First-principles data

DFT-LDA predicts that CsFeGaF6 (space group P312) has a net magnetic moment μ of 0.4 μB/atom.
OFR2 predicts that Zn₂Al₂InMnS₈ (space group C2/m) has a net magnetic moment μ of 0.3 μB/atom.
GGA-PBEsol gives TiAg₈ (space group I4/mmm) a net magnetic moment μ of 0.1 μB/atom.
r2SCAN+rVV10 predicts that Mn₃Ir₂Se₈ (space group C2/m) (remark: not the ground state) has a net magnetic moment μ of 0.8 μB/atom.
HSE03 predicts that a (1 0 0)-oriented surface of Mn₅Co (space group Cmmm) (3.5 Å thick film) has a net magnetic moment μ of 3.7 μB/atom.
r2SCAN+D3(BJ)-ATM predicts that CaIr₂O₆ (space group P-31m) has a net magnetic moment μ of 0.4 μB/atom.
HSE06 hybrid DFT predicts that the (110) surface of IrCo2Ga (space group F-43m) (4.1 Å film) has a net magnetic moment μ of 1.2 μB/atom.
r2SCAN meta-GGA predicts that a (1 1 0)-oriented surface of CoNi₂Sn₄ (space group C2/m) (3.8 Å thick film) (remark: doubtful) has a net magnetic moment μ of 0.3 μB/atom.